With LAK ΔSCF on r2SCAN geometries, we obtain for a Zn atom (neighbours O at 1.88, 1.97 and 1.98 Å; H at 1.74 Å; nearest metal In at 2.99 Å; 1.74 Å from the defect) at an O vacancy holding one H (charge +1; as H on metal; the missing O was bonded to 1 In, 1 Ga and 1 Zn; nearest metals In at 2.0 Å, Zn at 2.0 Å, Ga at 3.4 Å, In at 3.6 Å and Zn at 4.1 Å) in amorphous InGaZnO4 of low density (4.75 g/cm³) (remark: not checked against measurements; a learned potential made the glass; without the cell's charged background, about 0.2 eV higher per unit of positive charge) a core-level Zn 2p binding-energy shift (relative to its element's mean in the defect-free film) of 0.21 eV.

With r2SCAN ΔSCF, we obtain for a Zn atom (neighbours O at 1.92, 1.97 and 1.98 Å; H at 1.68 Å; nearest metal Ga at 3.04 Å; 1.68 Å from the defect) at interstitial H (charge -1; as H on metal; nearest metals Zn at 1.7 Å, In at 2.0 Å, In at 2.6 Å, Zn at 3.0 Å and Ga at 3.1 Å) in a-InGaZnO (In:Ga:Zn = 1:2:1) (remark: not checked against measurements; a learned potential made the glass; usually not the lowest form at this charge; without the cell's charged background, about 0.2 eV higher per unit of positive charge) a core-level Zn 2p binding-energy shift (relative to its element's mean in the defect-free film) of 0.08 eV.

Calculations on a random atom in amorphous In-Ga-Zn oxide (In:Ga:Zn = 4:2:3) (defect-free) with LAK ΔSCF on r2SCAN geometries (remark: not checked against measurements; a learned potential made the glass) yield a core-level Zn 2p binding-energy shift (relative to its element's mean in the defect-free film, lowest of 12 sites) of -0.36 eV, a core-level Zn 2p binding-energy shift (relative to its element's mean in the defect-free film, highest of 12 sites) of 0.82 eV and a scatter (1σ) of the core-level Zn 2p binding-energy shift (over 12 sites) of 0.37 eV.

Calculations on a Zn atom (neighbours O at 1.94, 1.94 and 1.95 Å; H at 1.64 Å; nearest metal Zn at 2.97 Å; 1.64 Å from the defect) at interstitial H (charge -1; as H on metal; nearest metals Zn at 1.6 Å, Zn at 1.7 Å, Zn at 2.4 Å, Zn at 2.6 Å and Zn at 3.1 Å) in indium zinc oxide (amorphous, 1 In per 5 Zn) with r2SCAN ΔSCF (remark: not checked against measurements; a learned potential made the glass; usually not the lowest form at this charge; without the cell's charged background, about 0.2 eV higher per unit of positive charge) yield a core-level Zn 2p binding-energy shift (relative to its element's mean in the defect-free film) of 0.07 eV.

Calculations on a Zn atom (with a share of the trapped electrons; neighbours O at 1.95, 2.05 and 2.16 Å; nearest metal Ga at 2.39 Å; 3.61 Å from the defect) at an O vacancy holding one H (charge -1; as H on metal; the missing O was bonded to 1 Ga and 2 Zn; nearest metals Zn at 1.6 Å, Zn at 1.9 Å, Ga at 2.0 Å, Zn at 2.9 Å and Ga at 3.3 Å) in a-InGaZnO (In:Ga:Zn = 1:1:2) with HSE06 ΔSCF on r2SCAN geometries (remark: not checked against measurements; a learned potential made the glass; it may ionize in a larger cell; metals trap two of the electrons, and in HSE06 such forms are almost never as stable as charge +1; without the cell's charged background, about 0.2 eV higher per unit of positive charge) yield a core-level Zn 2p binding-energy shift (relative to its element's mean in the defect-free film) of -0.14 eV.

With PBEsol ΔSCF on HSE06 geometries, we obtain for a Zn atom (bonded to 4 O at 1.90 to 2.11 Å; 7.1 Å into the amorphous In3GaZn2O8 from the interface) in a stack of amorphous Al2O3 on amorphous In3GaZn2O8 (remark: atoms' shifts narrowly missed their lab check; one small model of the interface) a core-level Zn 2p binding-energy shift (relative to the mean line inside the amorphous In3GaZn2O8) of 0.29 eV, an initial-state part of the Zn 2p shift (relative to the mean line inside the amorphous In3GaZn2O8) of 0.23 eV and a final-state (screening) part of the Zn 2p shift (relative to the mean line inside the amorphous In3GaZn2O8) of 0.06 eV.

With HSE06 ΔSCF on r2SCAN geometries, we obtain for a Zn atom (neighbours O at 1.91, 1.94 and 1.97 Å; H at 1.67 Å; nearest metal Zn at 2.82 Å; 1.67 Å from the defect) at an O vacancy holding two H (charge +2; as one H on metal and a hydroxyl; the missing O was bonded to 1 In and 3 Zn; nearest metals Zn at 1.9 Å, Zn at 2.0 Å, Zn at 2.4 Å, In at 2.6 Å and Ga at 3.1 Å) in a-InGaZnO (In:Ga:Zn = 1:1:4) (remark: not checked against measurements; a learned potential made the glass; without the cell's charged background, about 0.2 eV higher per unit of positive charge) a core-level Zn 2p binding-energy shift (relative to its element's mean in the defect-free film) of 0.17 eV.

Calculations on a Zn atom (neighbours O at 1.92, 1.93 and 1.96 Å; H at 1.64 Å; nearest metal Ga at 2.99 Å; 1.64 Å from the defect) at interstitial H (charge -1; as H on metal; nearest metals Zn at 1.6 Å, In at 1.8 Å, In at 3.2 Å, In at 3.4 Å and Ga at 3.5 Å) in a-InGaZnO (In:Ga:Zn = 2:1:1) with LAK ΔSCF on r2SCAN geometries (remark: not checked against measurements; a learned potential made the glass; usually not the lowest form at this charge; includes a lasting rearrangement of the glass; without the cell's charged background, about 0.2 eV higher per unit of positive charge) yield a core-level Zn 2p binding-energy shift (relative to its element's mean in the defect-free film) of -0.39 eV.

Calculations on a Zn atom (neighbours O at 1.96, 2.00 and 2.03 Å; H at 1.66 Å; nearest metal Zn at 3.04 Å; 1.66 Å from the defect) at interstitial H (charge -1; as H on metal; nearest metals Zn at 1.7 Å, Zn at 1.7 Å, Ga at 2.8 Å, Ga at 3.0 Å and Ga at 3.4 Å) in amorphous In-Ga-Zn oxide (In:Ga:Zn = 1:3:2) with r2SCAN ΔSCF (remark: not checked against measurements; a learned potential made the glass; usually not the lowest form at this charge; without the cell's charged background, about 0.2 eV higher per unit of positive charge) yield a core-level Zn 2p binding-energy shift (relative to its element's mean in the defect-free film) of 0.27 eV.

Calculations on a Zn atom (neighbours O at 1.93, 1.97 and 2.01 Å; H at 1.62 Å; nearest metal Zn at 3.00 Å; 1.62 Å from the defect) at interstitial H (charge -1; as H on metal; nearest metals Zn at 1.6 Å, In at 2.1 Å, Zn at 2.5 Å, Ga at 2.5 Å and Zn at 3.2 Å) in a-InGaZnO (In:Ga:Zn = 2:1:2) with HSE06 ΔSCF on r2SCAN geometries (remark: not checked against measurements; a learned potential made the glass; usually not the lowest form at this charge; includes a lasting rearrangement of the glass; without the cell's charged background, about 0.2 eV higher per unit of positive charge) yield a core-level Zn 2p binding-energy shift (relative to its element's mean in the defect-free film) of -0.35 eV.

With LAK ΔSCF on r2SCAN geometries, we obtain for a Zn atom (neighbours O at 1.90, 1.95, 2.03 and 2.13 Å; nearest metal Zn at 2.71 Å; 2.55 Å from the defect) at interstitial H (charge +1; as a hydroxyl; nearest metals Zn at 2.5 Å, Zn at 2.5 Å, Zn at 2.6 Å, Zn at 2.6 Å and Zn at 2.6 Å) in indium zinc oxide (amorphous, 1 In per 3 Zn) (remark: not checked against measurements; a learned potential made the glass; includes a lasting rearrangement of the glass; without the cell's charged background, about 0.2 eV higher per unit of positive charge) a core-level Zn 2p binding-energy shift (relative to its element's mean in the defect-free film) of 0.50 eV.

With HSE06 ΔSCF, we obtain for a Zn atom (bonded to 1 H at 1.69 Å and 3 O at 1.92 to 1.98 Å; bonded to the added H; 1.4 Å into the amorphous InGaZn4O7 from the interface) at an O vacancy with added 2 H (charge +2; 1.4 Å into the amorphous Al2O3 from the interface) in a stack of a-Al2O3 on a-InGaZn4O7 (remark: atoms' shifts narrowly missed their lab check; one small model of the interface; includes a wider rearrangement of the stack) a core-level Zn 2p binding-energy shift (relative to the same atom without the defect) of 0.50 eV.